DFT results

| compound | symmetry | theory | result |
|---|---|---|---|
| TlSbO3 | R-3 | G0W0@r²SCAN, before the exciton | calculated G₀W₀ quasiparticle gap (excitonic effects neglected) 4.03 eV |
| cubic Cu3Ru4O12 | Im-3 | DFT-r2SCAN | maximum magnetic moment on an individual atom 1.13 μ_B; μ_0M_s 0.41 T; magnitude of the spin polarisation P at the Fermi energy 97 %; energetic preference for ferromagnetism over the lowest-lying alternative ordering 28 meV per magnetic atom |